r²SCAN predicts that Co₂Mn (Cmcm, No. 63) has an elastic tensor component C44 of 69.3 GPa, an elastic tensor component C55 of 146 GPa and an elastic tensor component C66 of 146 GPa.
r²SCAN predicts that Ba₃In₂ (C2/c, No. 15) has an elastic tensor component C46 of 0.4 GPa.